orthorhombic LaV$_{3}$O$_{9}$ in C222$_{1}$, no. 20 / r2SCAN meta-GGA / main component V$_{zz}$ of the EFG tensor at La 10.0 ×10²¹ V/m² / η$_{Q}$(La) 0.17 / modulus of the lanthanum nuclear quadrupole coupling e²Qq/h 49.9 MHz / highest La NQR frequency 10.7 MHz
orthorhombic Hf$_{2}$TiNi$_{2}$ in Immm, no. 71 / r2SCAN meta-GGA / main component V$_{zz}$ of the EFG tensor at Hf -3.56 ×10²¹ V/m² / η$_{Q}$(Hf) 0.83 / modulus of the hafnium nuclear quadrupole coupling e²Qq/h 290 MHz / highest Hf NQR frequency 57.5 MHz / main component V$_{zz}$ of the EFG tensor at Ti 2.06 ×10²¹ V/m² / η$_{Q}$(Ti) 0.29
TlInSnBr4 in Cmcm / r²SCAN+rVV10 / main component V$_{zz}$ of the EFG tensor at Sn -0.53 ×10²¹ V/m² / η$_{Q}$(Sn) 0.24
tetragonal Mn$_{3}$Co$_{4}$Ge in I4/mmm, no. 139 / r2SCAN meta-GGA / main component V$_{zz}$ of the EFG tensor at Co -0.37 ×10²¹ V/m² / η$_{Q}$(Co) 0.12 / modulus of the cobalt nuclear quadrupole coupling e²Qq/h 3.77 MHz / highest Co NQR frequency 0.807 MHz / main component V$_{zz}$ of the EFG tensor at Ge 0.52 ×10²¹ V/m² / η$_{Q}$(Ge) 0.00
MgAg3Ga in P21/c / r2SCAN meta-GGA / main component V$_{zz}$ of the EFG tensor at Mg 0.49 ×10²¹ V/m² / η$_{Q}$(Mg) 0.54 / modulus of the magnesium nuclear quadrupole coupling e²Qq/h 2.38 MHz / highest Mg NQR frequency 0.680 MHz / main component V$_{zz}$ of the EFG tensor at Ga -1.82 ×10²¹ V/m² / η$_{Q}$(Ga) 0.93
trigonal Ti$_{3}$TaAl$_{2}$ in P$\bar{3}$m1, no. 164 / r2SCAN meta-GGA / main component V$_{zz}$ of the EFG tensor at Ta 7.10 ×10²¹ V/m² / η$_{Q}$(Ta) 0.00 / modulus of the tantalum nuclear quadrupole coupling e²Qq/h 544 MHz / highest Ta NQR frequency 117 MHz / main component V$_{zz}$ of the EFG tensor at Al 0.73 ×10²¹ V/m² / η$_{Q}$(Al) 0.00
orthorhombic Sc$_{4}$In$_{3}$Sn in Pmm2, no. 25 / r2SCAN meta-GGA / main component V$_{zz}$ of the EFG tensor at Sn -8.12 ×10²¹ V/m² / η$_{Q}$(Sn) 0.23
monoclinic MnFe$_{2}$Pd$_{6}$ in C2/m, no. 12 / r2SCAN meta-GGA / main component V$_{zz}$ of the EFG tensor at Mn -2.68 ×10²¹ V/m² / η$_{Q}$(Mn) 0.19 / modulus of the manganese nuclear quadrupole coupling e²Qq/h 21.4 MHz / highest Mn NQR frequency 6.37 MHz / main component V$_{zz}$ of the EFG tensor at Fe -0.96 ×10²¹ V/m² / η$_{Q}$(Fe) 0.70
tetragonal RaVSi$_{2}$O$_{7}$ in I4/mmm, no. 139 / r²SCAN+U / main component V$_{zz}$ of the EFG tensor at Ra 5.51 ×10²¹ V/m² / η$_{Q}$(Ra) 0.00 / main component V$_{zz}$ of the EFG tensor at V 11.0 ×10²¹ V/m² / η$_{Q}$(V) 0.00 / modulus of the vanadium nuclear quadrupole coupling e²Qq/h 13.9 MHz / highest V NQR frequency 2.97 MHz
hexagonal Mg$_{2}$RuGe in P6$_{3}$/mmc, no. 194 / r2SCAN meta-GGA / main component V$_{zz}$ of the EFG tensor at Mg -0.48 ×10²¹ V/m² / η$_{Q}$(Mg) 0.00 / modulus of the magnesium nuclear quadrupole coupling e²Qq/h 2.30 MHz / highest Mg NQR frequency 0.690 MHz / main component V$_{zz}$ of the EFG tensor at Ru -3.94 ×10²¹ V/m² / η$_{Q}$(Ru) 0.00
tetragonal LaPO$_{4}$ in I4$_{1}$/amd, no. 141 / r2SCAN meta-GGA / main component V$_{zz}$ of the EFG tensor at La -10.0 ×10²¹ V/m² / η$_{Q}$(La) 0.00 / modulus of the lanthanum nuclear quadrupole coupling e²Qq/h 49.9 MHz / highest La NQR frequency 10.7 MHz / main component V$_{zz}$ of the EFG tensor at P -0.89 ×10²¹ V/m² / η$_{Q}$(P) 0.00
monoclinic NaAcNbN$_{3}$ in C2/c, no. 15 / r2SCAN meta-GGA / main component V$_{zz}$ of the EFG tensor at Na -1.23 ×10²¹ V/m² / η$_{Q}$(Na) 0.89 / modulus of the sodium nuclear quadrupole coupling e²Qq/h 3.09 MHz / highest Na NQR frequency 1.74 MHz / main component V$_{zz}$ of the EFG tensor at Ac -8.40 ×10²¹ V/m² / η$_{Q}$(Ac) 0.29
orthorhombic RaMoF$_{5}$ in P2$_{1}$2$_{1}$2$_{1}$, no. 19 / r²SCAN+U / main component V$_{zz}$ of the EFG tensor at Ra 5.42 ×10²¹ V/m² / η$_{Q}$(Ra) 0.80 / main component V$_{zz}$ of the EFG tensor at Mo -3.48 ×10²¹ V/m² / η$_{Q}$(Mo) 0.22 / modulus of the molybdenum nuclear quadrupole coupling e²Qq/h 1.85 MHz / highest Mo NQR frequency 0.551 MHz
trigonal Cs$_{2}$HfF$_{6}$ in P$\bar{3}$m1, no. 164 / r2SCAN meta-GGA / main component V$_{zz}$ of the EFG tensor at Cs -0.83 ×10²¹ V/m² / η$_{Q}$(Cs) 0.00 / modulus of the cesium nuclear quadrupole coupling e²Qq/h 0.069 MHz / highest Cs NQR frequency 0.015 MHz / main component V$_{zz}$ of the EFG tensor at Hf 9.44 ×10²¹ V/m² / η$_{Q}$(Hf) 0.00
trigonal Ca$_{3}$Fe$_{3}$SbSi$_{2}$O$_{14}$ in P321, no. 150 / r²SCAN+U / main component V$_{zz}$ of the EFG tensor at Sb -3.57 ×10²¹ V/m² / η$_{Q}$(Sb) 0.03 / modulus of the antimony nuclear quadrupole coupling e²Qq/h 46.9 MHz / highest Sb NQR frequency 14.1 MHz / main component V$_{zz}$ of the EFG tensor at Si -3.06 ×10²¹ V/m² / η$_{Q}$(Si) 0.00
hexagonal La$_{5}$Mg in P$\bar{6}$2m, no. 189 / r2SCAN meta-GGA / main component V$_{zz}$ of the EFG tensor at Mg 0.07 ×10²¹ V/m² / η$_{Q}$(Mg) 0.00 / modulus of the magnesium nuclear quadrupole coupling e²Qq/h 0.336 MHz / highest Mg NQR frequency 0.101 MHz
monoclinic CrB$_{2}$O$_{4}$ in C2/c, no. 15 / r²SCAN+U / main component V$_{zz}$ of the EFG tensor at Cr 7.23 ×10²¹ V/m² / η$_{Q}$(Cr) 0.21 / modulus of the chromium nuclear quadrupole coupling e²Qq/h 26.2 MHz / highest Cr NQR frequency 13.2 MHz / main component V$_{zz}$ of the EFG tensor at B -0.63 ×10²¹ V/m² / η$_{Q}$(B) 0.80
monoclinic CsNaMnBr$_{4}$ in P2$_{1}$/m, no. 11 / r²SCAN+U+rVV10 / main component V$_{zz}$ of the EFG tensor at Cs -4.11 ×10²¹ V/m² / η$_{Q}$(Cs) 0.35 / modulus of the cesium nuclear quadrupole coupling e²Qq/h 0.341 MHz / highest Cs NQR frequency 0.072 MHz / main component V$_{zz}$ of the EFG tensor at Na -0.65 ×10²¹ V/m² / η$_{Q}$(Na) 0.47
rhombohedral LaHfAs$_{2}$ in R$\bar{3}$m, no. 166 / r2SCAN meta-GGA / main component V$_{zz}$ of the EFG tensor at La -0.41 ×10²¹ V/m² / η$_{Q}$(La) 0.00 / modulus of the lanthanum nuclear quadrupole coupling e²Qq/h 2.06 MHz / highest La NQR frequency 0.442 MHz / main component V$_{zz}$ of the EFG tensor at Hf -3.91 ×10²¹ V/m² / η$_{Q}$(Hf) 0.00
monoclinic CaAg$_{2}$InF$_{8}$ in P2/m, no. 10 / r2SCAN meta-GGA / main component V$_{zz}$ of the EFG tensor at Ag 10.5 ×10²¹ V/m² / η$_{Q}$(Ag) 0.76 / main component V$_{zz}$ of the EFG tensor at Ca -0.96 ×10²¹ V/m² / η$_{Q}$(Ca) 0.95 / modulus of the calcium nuclear quadrupole coupling e²Qq/h 0.951 MHz / highest Ca NQR frequency 0.184 MHz
Ba2AgHfS5 in Cmc21 / r²SCAN+rVV10 / main component V$_{zz}$ of the EFG tensor at Ag -8.17 ×10²¹ V/m² / η$_{Q}$(Ag) 0.40 / main component V$_{zz}$ of the EFG tensor at Hf -12.2 ×10²¹ V/m² / η$_{Q}$(Hf) 0.67 / modulus of the hafnium nuclear quadrupole coupling e²Qq/h 997 MHz / highest Hf NQR frequency 203 MHz
orthorhombic BaIrIn$_{4}$ in Pmma, no. 51 / r2SCAN meta-GGA / main component V$_{zz}$ of the EFG tensor at Ba -7.33 ×10²¹ V/m² / η$_{Q}$(Ba) 0.64 / modulus of the barium nuclear quadrupole coupling e²Qq/h 41.8 MHz / highest Ba NQR frequency 22.3 MHz
trigonal Ba$_{3}$Ga$_{2}$HfO$_{8}$ in P$\bar{3}$m1, no. 164 / r2SCAN meta-GGA / main component V$_{zz}$ of the EFG tensor at Ga -9.66 ×10²¹ V/m² / η$_{Q}$(Ga) 0.00 / modulus of the gallium nuclear quadrupole coupling e²Qq/h 39.9 MHz / highest Ga NQR frequency 20.0 MHz / main component V$_{zz}$ of the EFG tensor at Hf -5.88 ×10²¹ V/m² / η$_{Q}$(Hf) 0.00
SrCaAl2Si2 in P-3m1 / r2SCAN meta-GGA / main component V$_{zz}$ of the EFG tensor at Si 0.84 ×10²¹ V/m² / η$_{Q}$(Si) 0.00